harmonic transition-state theory on optB88-vdW//rev-vdW-DF2 gives the reaction Ru(acac)2(CO)2* → Ru(acac)2(CO)* + CO* on Ru(0001) precovered with 12.6 Si per nm² (1.59 nm² cell, acac: acetylacetonate) (remark: the same calculation in rev-vdW-DF2 missed its lab check on clean surfaces' barriers; the surface itself rearranges; an adsorbed state may be short-lived; the layer has a lower arrangement that the search missed; the search may have missed a lower arrangement of the layer; DFT didn't follow the whole path; may be too fast, as any rise to the separated fragments isn't counted) a log₁₀ of the forward rate constant k$_f$ (s⁻¹) at 200 °C of 0.2, a log₁₀ of the forward rate constant k$_f$ (s⁻¹) at 300 °C of 2.3 and a log₁₀ of the forward rate constant k$_f$ (s⁻¹) at 400 °C of 3.7.
harmonic transition-state theory on rev-vdW-DF2 predicts that HCOOH(a) → HCOO(a) + H(a) on the Ir(100) facet (remark: this method missed its lab check on barriers) has a log₁₀ of the forward rate constant k$_f$ (s⁻¹) at 200 °C of 10.6, a log₁₀ of the forward rate constant k$_f$ (s⁻¹) at 300 °C of 11.0, a log₁₀ of the forward rate constant k$_f$ (s⁻¹) at 400 °C of 11.3, a log10 of the reverse rate coefficient in s⁻¹ per surface site at 300 °C, for unit coverages of the reacting species of 4.0 and a log₁₀ of the surface reaction probability per collision from the gas phase at 300 °C of 0.0.
harmonic transition-state theory on rev-vdW-DF2 gives the reaction Mo(CH2CHCH2)Cp(CO)2* → Mo(CH2CHCH2)(CO)2* + (Cp)* on Mo(321) precovered with 1.8 CH2CHCH2 per nm² (1.67 nm² cell) (remark: this method missed its lab check on clean surfaces' barriers; the layer rearranges into a higher form than its reference, and a lower one may exist; an adsorbate's ring lies on the surface, and has nearly left its metal; the search may have missed a lower arrangement of the layer; may be too fast, as any rise to the separated fragments isn't counted) a log₁₀ of the forward rate constant k$_f$ (s⁻¹) at 200 °C of 6.6, a log₁₀ of the forward rate constant k$_f$ (s⁻¹) at 300 °C of 7.8 and a log₁₀ of the forward rate constant k$_f$ (s⁻¹) at 400 °C of 8.6.